Computed values

Q: What does r2SCAN give for B20 MnSi (No. 198)?
A: The largest atomic magnetic moment is 2.19 μ_B, the magnetization is 1.00 T, the unsigned degree of spin polarisation at EF is 67 % and the energy by which FM order is favored over the best competing order is 59 meV per magnetic atom.
Experimentally, it has an ordered moment of 0.4 μB (cubic B20, for Mn, helimagnetic ordered state) and a saturation magnetisation of 0.188 T (field-induced saturation, low temperature).

Task: estimate the r2SCAN result for Co2Ho2GeC (No. 71).
Answer: density ρ 8.89 g/cm^3, energy relative to the most stable decomposition products 50 meV per atom and DOS at the Fermi level 0.26 per eV per atom

Task: estimate the derived from r2SCAN and from the RPA on formation and cohesion (on r2SCAN's orbitals) result for HfGe (No. 62).
Answer: RPA heat of formation per unit volume 5.63 kJ/cm³

Q: What does r2SCAN+rVV10 give for the (100) surface of Hg2ZnS3 (Cmc21)?
A: The surface energy per unit area is 0.36 J/m².

Q: What does r2SCAN give for Pd3Mg4 (No. 148)?
A: The density ρ is 6.04 g/cm^3, the energy relative to the most stable decomposition products is 19 meV per atom, the cohesive energy Ec is 3.35 eV per atom and the DOS at the Fermi level is 0.31 per eV per atom.

Task: estimate the r2SCAN result for Mn2Nd2BaO7 (No. 139).
Answer: heat of formation -2.97 eV per atom

Task: estimate the r2SCAN result for the (221) surface of Nb4CoSi (P4/mcc) (no spin).
Answer: surface energy per unit area 2.71 J/m²

Task: estimate the PBEsol+DMFT at 600 K with a fixed double counting, paramagnetic result for TiGeSb (No. 129).
Answer: DMFT gap in the paramagnetic phase 0.0 eV, mass renormalisation factor within DMFT 1.10, coefficient of the T-linear electronic heat capacity per formula unit in DMFT 3.5 mJ/(mol K²), largest DMFT instantaneous on-site magnetic moment (z component) 1.65 μ_B and maximum persistent local moment μ_loc (one Cartesian component, paramagnetic DMFT) 0.10 μ_B

Q: What does r2SCAN give for LiCo2Ni8 (C2/m)?
A: The density ρ is 8.49 g/cm^3, the energy relative to the most stable decomposition products is 29 meV per atom, the cohesive energy Ec is 4.37 eV per atom and the DOS at the Fermi level is 0.83 per eV per atom.

Q: What does r2SCAN give for monoclinic YLiO2?
A: The heat of formation is -3.16 eV per atom.

Q: What does r2SCAN+U give for Ti4O5 (No. 87)?
A: The computed band gap is 0.57 eV.

Q: What does r2SCAN give for hexagonal GaYO3 (No. 185)?
A: The heat of formation is -2.99 eV per atom.

Q: What does PBEsol+DMFT at 600 K with a fixed double counting, paramagnetic give for AlFe8Nb3 (No. 156)?
A: The DMFT gap in the paramagnetic phase is 0.0 eV, the mass renormalisation factor within DMFT is 2.02, the coefficient of the T-linear electronic heat capacity per formula unit in DMFT is 98.8 mJ/(mol K²), the largest DMFT instantaneous on-site magnetic moment (z component) is 2.01 μ_B and the maximum persistent local moment μ_loc (one Cartesian component, paramagnetic DMFT) is 0.91 μ_B.

Task: estimate the r2SCAN result for MgB2O4 (Pbcn).
Answer: net spin moment 0.00 μ_B/atom

Q: What does r2SCAN give for FeMn2V8 (No. 12)?
A: The shear modulus is 69 GPa and the Young modulus is 175 GPa.

Task: estimate the r2SCAN result for the (010) surface of Mn4Tb3CaO12 (No. 6).
Answer: surface energy per unit area 1.35 J/m²

Q: What does r2SCAN give for B19 IrMo?
A: The shear modulus is 182 GPa and the Young modulus is 462 GPa.

Q: What does r2SCAN give for CuNi3O6 (P-1)?
A: The heat of formation is -0.95 eV per atom.

Task: estimate the r2SCAN result for monoclinic NbAlO4.
Answer: heat of formation -3.09 eV per atom

Task: estimate the r2SCAN result for ZnBaOS (No. 63).
Answer: density ρ 5.33 g/cm^3, energy relative to the most stable decomposition products -22 meV per atom and cohesive energy Ec 4.38 eV per atom

Q: What does PBEsol give for Y3FeAl3Si2 (P-62m)?
A: The net spin moment is 0.00 μ_B/atom.

Q: What does r2SCAN give for In2PtBa (No. 63)?
A: The computed band gap is 0.00 eV.

Q: What does r2SCAN give for the (321) surface of Co2B (No. 140)?
A: The surface energy per unit area is 2.79 J/m².

Task: estimate the r2SCAN result for Mo4Lu2O15 (No. 14).
Answer: heat of formation -2.58 eV per atom